DFT results

| compound | symmetry | case | functional | remark | surface energy [J/m2] | observed |
|---|---|---|---|---|---|---|
| (001) MoFe2B4 surface | Immm | 6.3 Å thick film | DFT-LDA | doubtful: it includes the strain energy of another functional's geometry | 3.21 | - |
| (001) CuAuSn surface | I4/mmm | 13.0 Å thick film | DFT-LDA | doubtful: it includes the strain energy of another functional's geometry | 0.93 | - |
| (100) B3N2As surface | C2/m | 5.4 Å thick film | GGA-PBE | - | 0.11 | - |
| (100) CuIn2PS2 surface | I-4m2 | 8.0 Å thick film | GGA-PBEsol | - | 0.56 | - |
| (100) RbLiS surface | P4/nmm | 10.9 Å thick film | PET-MAD-S 1.6 (machine-learned potential) | - | 0.43 | - |
| low cristobalite (silicon dioxide) | - | (100) face, 5.0 Å thick film | PBE+D3(BJ) | doubtful: it includes the strain energy of another functional's geometry | 0.77 | SiO2 (amorphous): mean surface energy 0.26 J/m² (296 K, total surface energy (enthalpy), heat of solution) |
| BN | F-43m | (110) surface, 7.7 Å film | DFT-LDA | doubtful: it includes the strain energy of another functional's geometry | 3.40 | - |
| AlSb | F-43m | (110) surface, 10.9 Å film | TPSS | doubtful: it includes the strain energy of another functional's geometry | 0.56 | - |
| (11-20) Pb2CGe surface | R3m | 4.9 Å thick film | GGA-PBEsol | - | 0.73 | - |
| TaW | P2/m | (010) surface, 15.9 Å film | EAM (force field) | - | 2.26 | - |
| PbSn4SeTe4 | I4mm | (110) surface, 9.6 Å film | r2SCAN meta-GGA | doubtful: it includes the strain energy of another functional's geometry | 0.16 | - |
| (11-20) ordered Cd0.5Mg0.5S0.5Se0.5 surface | R3m | 8.3 Å thick film | MACE-MPA-0 (machine-learned potential) | - | 0.35 | - |
| AlN | F-43m | (110) surface, 6.2 Å film | GGA-PBE | - | 2.20 | - |
| (100) TaPO5 surface | P4/nmm | 12.9 Å thick film | PET-MAD-S 1.6 (machine-learned potential) | - | 1.43 | - |
| PtGe4 | P4/nbm | (101) surface, 7.6 Å film | r2SCAN meta-GGA | doubtful: it includes the strain energy of another functional's geometry | 0.37 | - |
| chalcopyrite ZnSnAs2 | I-42d | (110) surface, 10.3 Å film | WC | doubtful: it includes the strain energy of another functional's geometry | 0.65 | - |